Computed values

* MnRb2I6 (Fm-3m, no. 225): PET-OMat-S (machine-learned potential) cell volume per atom 42.1 Å³/atom
* BZO(11-20) surface (R-3c, no. 167), thickness t = 8.9 Å: PBEsol E_vac − E_VBM 5.93 eV
* Al3Ga4InSe8 (P3m1, no. 156): r2SCAN+D3(BJ) unit cell dimension a 3.780 Å, unit cell dimension c 32.65 Å
* Re2Mo3S10 (Cm, no. 8), neutral Mo monovacancy (site 2 of 3), 30-atom simulation cell: r2SCAN+D3(BJ) (remark: doubtful: the average over energy may be far from the value at the Fermi level itself, and can even change the other way) DOS near EF (about ±0.4 eV) 0.175 states/eV per atom